First-principles data

LiNbO3-type LiReO<sub>3</sub> by r2SCAN+rVV10 → current spin polarization along the optimal direction 0.0 %, largest altermagnetic band splitting 0.00 eV, mean altermagnetic spin-splitting energy ⟨ΔE⟩ 0.000 eV, altermagnetic (AM) stabilisation energy ΔE = min(E<sub>non</sub>-AM) − min(E<sub>AM</sub>) -28.3 meV per magnetic atom
tetragonal Ba<sub>2</sub>Ni<sub>2</sub>O<sub>5</sub> [I4<sub>1</sub>/amd] by DFT-r2SCAN → current spin polarization along the optimal direction 0.0 %, largest altermagnetic band splitting 0.00 eV, mean altermagnetic spin-splitting energy ⟨ΔE⟩ 0.000 eV
Suzuki-type Na<sub>6</sub>FeCl<sub>8</sub> by r2SCAN+U → current spin polarization along the optimal direction 0.0 %, largest altermagnetic band splitting 0.00 eV, mean altermagnetic spin-splitting energy ⟨ΔE⟩ 0.000 eV
TiOF [Pca21] by r2SCAN+U → current spin polarization along the optimal direction 0.0 %, largest altermagnetic band splitting 0.00 eV, mean altermagnetic spin-splitting energy ⟨ΔE⟩ 0.000 eV, altermagnetic (AM) stabilisation energy ΔE = min(E<sub>non</sub>-AM) − min(E<sub>AM</sub>) -2.9 meV per magnetic atom
tetragonal Fe<sub>2</sub>AsF<sub>3</sub> [I-4m2] by r2SCAN+U → current spin polarization along the optimal direction 0.0 %, largest altermagnetic band splitting 0.00 eV, mean altermagnetic spin-splitting energy ⟨ΔE⟩ 0.000 eV, altermagnetic (AM) stabilisation energy ΔE = min(E<sub>non</sub>-AM) − min(E<sub>AM</sub>) -201.1 meV per magnetic atom
orthorhombic MnCrCl<sub>4</sub> [P2<sub>1</sub>2<sub>1</sub>2] by r2SCAN+U → current spin polarization along the optimal direction 0.0 %, largest altermagnetic band splitting 0.00 eV, mean altermagnetic spin-splitting energy ⟨ΔE⟩ 0.000 eV, altermagnetic (AM) stabilisation energy ΔE = min(E<sub>non</sub>-AM) − min(E<sub>AM</sub>) -6.9 meV per magnetic atom
orthorhombic barium manganese fluoride [Cmc2<sub>1</sub>] by r2SCAN+rVV10 → current spin polarization along the optimal direction 0.0 %, largest altermagnetic band splitting 0.00 eV, mean altermagnetic spin-splitting energy ⟨ΔE⟩ 0.000 eV, altermagnetic (AM) stabilisation energy ΔE = min(E<sub>non</sub>-AM) − min(E<sub>AM</sub>) -16.1 meV per magnetic atom
monoclinic ScCrN<sub>2</sub> [C2/c] by r2SCAN+rVV10 → current spin polarization along the optimal direction 0.0 %, largest altermagnetic band splitting 0.00 eV, mean altermagnetic spin-splitting energy ⟨ΔE⟩ 0.000 eV, altermagnetic (AM) stabilisation energy ΔE = min(E<sub>non</sub>-AM) − min(E<sub>AM</sub>) -8.0 meV per magnetic atom